Simulation summary

At the BEEF-vdW on rescaled rev-vdW-DF2 geometries level, Ni in place of one Pt atom 4.0 Å below the Si-terminated PtSi(011) surface (axes b < a < c) (remark: the same calculation in rev-vdW-DF2 missed its lab check on pure metals) shows a substitution energy (Ni taken from ferromagnetic solid Ni, Pt returned to solid Pt) of 0.29 eV. According to rev-vdW-DF2, one boron atom incorporated on the niobium sublattice of NbSi<sub>2</sub> at 0.7 Å below the silicon-terminated (10-12) face (B moves off-site on relaxation) (remark: this method missed its lab check on pure metals; metastable, as the impurity lies over 1 eV lower away from the site) has a substitution energy (B taken from gaseous BH3 minus 3/2 H2, Nb returned to solid Nb) of 2.20 eV.